La2SrIn (P4/mmm) was studied in DFT-HSE06, where its lowest optical phonon at the zone centre (negative if imaginary) equals 55.72 cm⁻¹. Within DFT-PBEsol, monoclinic Hf3 N4 (C2/m) is found to have a lowest optical phonon at the zone centre (negative if imaginary) of 89.78 cm⁻¹. Within DFT-r2SCAN, cubic Al1 Sb1 (F-43m) (-1% axial strain in the [111] direction) is found to have a lowest optical phonon at the zone centre (negative if imaginary) of 316.9 cm⁻¹, a mean lattice thermal conductivity at 300 K of 60.30 W/(m K), a lattice thermal conductivity across the c axis at 300 K of 60.50 W/(m K), a lattice thermal conductivity along the c axis at 300 K of 59.89 W/(m K) and a mean lattice thermal conductivity at 300 K with a single isotope of each element of 63.34 W/(m K). As measured, unstrained Al1 Sb1 (F-43m) has a thermal conductivity of 0.56 W/(cm K), or 56 W/(m K) and a thermal conductivity of 0.57 W/(cm K) (300 K, lattice part). As measured, unstrained Al1 Sb1 (sphalerite, F-43m) has a thermal conductivity of 60 W/(m K) (300 K). tetragonal Ag1 As1 O4 Zn1 (I-4) (-0.75% isotropic strain within the (001) plane) was studied in DFT-r2SCAN, where its lowest optical phonon at the zone centre (negative if imaginary) equals 53.01 cm⁻¹, its mean electronic relative permittivity equals 3.439 and its long-wavelength refractive index (mean over directions) equals 1.854.